Simulation summary

r2SCAN with HSE06 band edges gives scandium replacing silicon (Sc_Si) in HfO4Si [I41/amd] (dopant-favourable growth limit, (Δμ_Sc, Δμ_Si) = (-8.01, -7.1) eV with respect to the elements) (remark: not converged with the cell's size; not checked against measurements) a formation energy in the +2 charge state with the Fermi level at the valence band maximum of 2.09 eV, a formation energy in the -1 charge state with the Fermi level at the valence band maximum of 5.54 eV and a formation energy for E_F in the middle of the band gap of 1.92 eV. DD-PBE0 on HSE06 geometries gives Ge on Si's site next to S on O's site in alpha-quartz SiO2 [P3221] (charge -1, spin 1/2, about C1 symmetry, nucleus: O with 2 Si at 1.61 Å, 3.42 Å from the atom with the most spin) (remark: a lower, rearranged state exists) a Fermi contact hyperfine coupling a_iso of ¹⁷O of -7.92 MHz, an axial component of the ¹⁷O hyperfine tensor, (A∥ − A_iso)/2 of -0.88 MHz, an electric quadrupole interaction constant eQV_zz/h of O-17 of -5.59 MHz and a site spin magnetisation (Voronoi-cell integration) of 0.017 electrons. rev-vdW-DF2 with HSE06 band edges gives sodium replacing dysprosium (Na_Dy) in cubic Dy2O3 (at the 8a Wyckoff position, CN = 6 (O), d_avg = 2.28 Å, Δμ_i = 0 for all exchanged species, referenced to the pure elements) (remark: the guest's 4f shell is frozen; not checked against measurements) a formation energy for E_F in the middle of the band gap of 6.08 eV and a defect charge state q (E_F at midgap) of -2 e. r²SCAN gives Mo on In's site next to interstitial F in bixbyite In2O3 [Ia-3] (in its lowest form at each charge) (remark: one charge would lose its carrier to a band; not checked against measurements) a transition level ε(+1/0) measured from the VBM of 1.97 eV, a pressure coefficient of ε(+1/0) − E_V of -1 meV/GPa and a pressure coefficient of the energy separation from the (+1/0) level up to the CBM of 35 meV/GPa.